Calculated properties

* Au4InZr5 in No. 123: r2SCAN meta-GGA ⟨q_Bader⟩(Zr) 1.32 e, ⟨q_Bader⟩(Au) -1.43 e, ⟨q_Bader⟩(In) -0.89 e
* Ag3Cl7Sn in No. 8: r²SCAN+rVV10 electron effective mass along [010] 0.39 m_0, conduction-band effective mass at 5° from [10−1] 0.51 m_0, conduction-band effective mass at 12° from [101] 0.73 m_0